crystal	symmetry	case	theory	calculated lowest direct band-gap energy E_dir [eV]
TiNBr	R-3m	lattice fixed to that of ZrNBr	GW (G0W0@r2SCAN)	2.268